DFT results

We ran DFT-PBEsol on BaCaZr2O6 in Imm2, orthorhombic (remark: doubtful) and found that its reciprocal of the direction-averaged inverse hole effective mass is 2.401 m_0.
When TaMoSe4 in Pm is calculated with rev-vdW-DF2, the computed bandgap is 0.00 eV.